| Formula | Space group | Method | DOS within ~0.2 eV of EF [states/eV per atom] |
|---|---|---|---|
| GaSbP6 | R3m, rhombohedral | MS2 | 0.183 |